Q: What does Boltzmann equation in r²SCAN+U, with Na's mass set to 7 give for NaCuO2 [Cmcm, orthorhombic] (temperature: 300, mass of: Na, mass: 7.0)?
A: The interband tunnelling share of the lattice thermal conductivity at 300 K (Boltzmann equation, r²SCAN+U, modified mass for one element) is 2.59 %, the relative contribution of four-phonon processes to the scattering of heat-carrying modes at 300 K, from the r²SCAN+U Boltzmann transport equation with the atomic mass of one element modified is 14.0 %, the phonon mean free path at 50% cumulative lattice thermal conductivity at 300 K (BTE, r2SCAN+U, one element's mass changed) is 16.6 nm, the r²SCAN+U phonon BTE thermal conductivity in the a direction at 300 K with a modified mass for one atomic species is 5.33 W/(m K), the b-axis κL at 300 K (r2SCAN+U, phonon BTE, one element's mass altered) is 6.56 W/(m K) and the κL along c at 300 K (r2SCAN+U BTE, modified mass for one element) is 29.59 W/(m K).

Task: estimate the r²SCAN+DMFT at 600 K with no U on the anions and a fixed double counting result for LiMn2Te3 [P6_322, hexagonal] (double counting: fixed, bands: r2scan, kelvin: 600, wavelength: 5000).
Answer: band gap in the paramagnetic state (DMFT optics) 0.0 eV, reflectance at a wavelength of 5000 nm from dynamical mean-field theory 76 %, α(5000 nm) from DMFT 18.3 per μm, DMFT optical spectral weight below 0.5 eV relative to band theory 98 %, α_sol (flat surface, DMFT) 54 % and visible light transmittance of a 10 nm metal film (DMFT) 42 %

Q: What does r2SCAN give for DyMg [Pm-3m, cubic]?
A: The B0 is 42 GPa.

Task: estimate the r2SCAN result for the (110) surface of Ge3O3N2 [Cmc21].
Answer: IP 6.92 eV

Q: What does r²SCAN+rVV10 give for ThOTe [P4/nmm, tetragonal]?
A: The volumetric mass density is 9.58 g/cm3, the E_compound − E_competing phases is -97 meV atom⁻¹ and the crystal binding energy relative to isolated atoms is 6.84 eV/atom.
When ThOTe (P4/nmm) is measured, the density is 9.72 g/cm³ (PbFCl type, X-ray density, X-ray diffraction).

Task: estimate the r²SCAN+rVV10 result for CsFeAlH6 [P312, trigonal].
Answer: mean atomic volume 11.5 Å³/atom

Q: What does r²SCAN+rVV10 give for Al4GeSe3S [P1]?
A: The volumetric mass density is 3.52 g/cm3, the E_compound − E_competing phases is 7 meV atom⁻¹ and the crystal binding energy relative to isolated atoms is 4.18 eV/atom.

Task: estimate the r2SCAN result for KBiTi2O6 [Amm2].
Answer: enthalpy of formation -2.67 eV/atom

Q: What does r2SCAN give for the (10-10) surface of RuOs3 [P6_3/mmc, hexagonal]?
A: The vacuum work function is 4.92 eV.

Q: What does r2SCAN give for Mn3Co2Ni [P-3m1, trigonal]?
A: The magnetic moment per atom is 2.19 Bohr magnetons per atom.

Q: What does r²SCAN+U give for CoTiNb2O8 [C2, monoclinic]?
A: The theoretical direct band gap is 2.29 eV and the theoretical energy gap including spin-orbit interaction is 2.22 eV.

Task: estimate the r²SCANh result for AlRe3O12 [R3c, rhombohedral].
Answer: mean atomic volume 16.9 Å³/atom

Q: What does r2SCAN give for Mo5Si2As [I4/mcm]?
A: The B0 is 240 GPa.

Q: What does r²SCAN+rVV10 give for Zr2Nb2C3Cl2 [P-3m1, trigonal]?
A: The magnetic moment per atom is 0.00 Bohr magnetons per atom.

Task: estimate the r2SCAN result for SrLa2Nb2WO12 [P2_1/c, monoclinic].
Answer: enthalpy of formation -3.23 eV/atom

Q: What does r2SCAN give for Rh2Te [I4/mmm, tetragonal]?
A: The mean atomic volume is 18.5 Å³/atom.

Q: What does r²SCAN+rVV10 give for the (100) surface of IrTe3 [Pca2_1, orthorhombic]?
A: The vacuum work function is 4.99 eV.

Task: estimate the r2SCAN result for HgScTe [P4/nmm, tetragonal].
Answer: volumetric mass density 8.34 g/cm3, E_compound − E_competing phases 143 meV atom⁻¹, crystal binding energy relative to isolated atoms 3.05 eV/atom and N(EF) 0.82 per eV per atom

Q: What does HSE06 give for BeAl2TiO6 [Pnma]?
A: The theoretical band gap is 5.16 eV.

Task: estimate the r2SCAN result for La4Ir6O19 [I23, cubic] (ISPIN = 1).
Answer: enthalpy of formation -1.89 eV/atom

Task: estimate the r²SCAN+rVV10 result for Hg2CdZnS4 [I-4].
Answer: volumetric mass density 6.19 g/cm3, E_compound − E_competing phases 28 meV atom⁻¹ and crystal binding energy relative to isolated atoms 2.63 eV/atom

Task: estimate the PBEsol, with HSE06's band energies result for CuAu-ordered CuAlS2 (carriers: electrons).
Answer: acoustic-mode share of the resistance to electron transport, to the nearest 5 percent 5 % and conduction-band density-of-states mass from the HSE06 band structure 0.26 m₀

Q: What does r²SCAN+rVV10 give for the (010) surface of Ag2Hg2GaAsSe6 [Cm, monoclinic]?
A: The IP is 5.44 eV.

Q: What does r2SCAN give for BaAg8 [Cmmm, orthorhombic]?
A: The enthalpy of formation is 0.01 eV/atom.